First-principles data

the aqueous cleavage of the Al-O bond of AlF2(H2O)-OAl(OH)2(H2O) (a cluster model of Al2O3) by water, 3 further explicit waters, in pure water, hydrolysis by LC-ωPBE-D3(BJ)/SMD//B3LYP-D4 (remark: this method missed its lab check; the change with temperature is unreliable; the metal has fewer neighbors than in many solids, so may react far more easily than its film; the metal may hold too few waters; ωB97M-V's barriers on metals are below measured ones; forms with a further bridge, which can be much lower, were left out) → log10 of the reaction rate per bond in 1/s from the Eyring equation for pure water at 80 °C 5.1, log10 of the reaction rate per bond in 1/s from the Eyring equation for pure water at 160 °C 6.4